- monoclinic ZrO2 in P21/c, vacancy of O next to a vacancy of O, charge +1, spin 1/2, on the O site with 4 Zr at a mean 2.21 Å and the O site with 3 Zr at a mean 2.09 Å, about C1 symmetry, nucleus: Zr with 5 O at 2.03 to 2.23 Å, 3.47 Å from the atom with the most spin: r2SCAN on HSE06 geometries (remark: hardly checked against measurements for such a metal; much of the isotropic part may be the PAW potential's error; the isotropic part is numerically unsure by about 3 MHz; the orbital term is left out, and may be large; the isotropic part lacks core polarization; in a test radical the isotropic part was over 25% off the all-electron value) isotropic ⁹¹Zr hyperfine coupling a -20.9 MHz